zinc-blende ZnSe [F-43m] by RPA on RPBE's orbitals, for r2SCAN's lowest face → surface energy by the RPA 0.50 J/m²
Zr5Al [Cmmm, orthorhombic] by r²SCAN → density 6.12 g/cm³, energy above competing phases 37 meV/atom, cohesive energy 5.51 eV/atom, states at Fermi level 1.12 per eV per atom
Ti2C [P42/mnm] by r²SCAN → bulk modulus 194 GPa
dilead trioxide [P2_1/c, monoclinic] by HSE06 → computed least direct gap 2.18 eV, computed band gap with spin-orbit coupling 1.99 eV
TaRu3 [P-6m2, hexagonal] by revTPSS → volume 14.4 Å³ per atom
FeZr23N12 [Pmm2, orthorhombic] by PBEsol → volume 15.5 Å³ per atom
MgCl6 [C2/m] by the RPA on the rivals' mixture (on r2SCAN's orbitals) → energy above the rivals' mixture by the RPA 3 meV per atom
LiZnAsO4 [I-4] by r2SCAN+rVV10 → bulk modulus 63 GPa
Bi4Sb2S9 [C2/c], (101) surface by r2SCAN+rVV10 (remark: perhaps lowered by a distortion) → surface energy 0.31 J/m²
InSbSe [P21/m] by r2SCAN+rVV10 → bulk modulus 21 GPa
tialite (aluminium titanate), N_O center by the study of a defect (r2SCAN, against HSE06's band edges) → defect's formation energy in mid-gap, under the growth that favours it 2.82 eV, defect's formation energy in mid-gap on its cheapest site, under the growth that favours it 1.87 eV
CoZnSb2 [P-3m1, trigonal], (10-10) slab, spin polarisation off by r²SCAN → work function 4.47 eV
CaSn2P2 [R-3m, rhombohedral] by vdW-DF3-opt2 → net moment 0.00 μB per atom
LaPd2Pt3 [P6/mmm, hexagonal], F_i center by r²SCAN → binding energy of one added F atom 2.98 eV, volume that one added F atom takes up 6.0 Å³, change of the cell's net moment with one F atom added 0.00 μB
GdIrGe [Pnma] by r2SCAN+rVV10 → largest atomic moment 7.07 μB, magnetisation 0.00 T, size of the spin polarisation at Fermi level 0.00 %, lead of parallel spins over the best other order -6 meV per magnetic atom
Nd2MnN3 [Immm, orthorhombic] by r²SCAN → shear modulus 103 GPa, Young's modulus 254 GPa